Task: estimate the r2SCAN with HSE06 band edges result for the point defect Cu(Al) in α-AlF₃ (space group #167) (μi = μi(pure element) for every species) (remark: not checked against measurements).
Answer: defect formation enthalpy with the Fermi energy at midgap 8.54 eV and thermodynamically stable charge state at EF = E_VBM + Eg/2 -1 e

Task: estimate the rev-vdW-DF2 with HSE06 band edges result for the point defect Naᵢ in InAl₇N₈ (space group #8) (atomically ordered alloy, each species in equilibrium with its pure elemental phase) (remark: a lower state may be missing; not checked against measurements).
Answer: defect formation enthalpy with the Fermi energy at midgap 3.69 eV and thermodynamically stable charge state at EF = E_VBM + Eg/2 1 e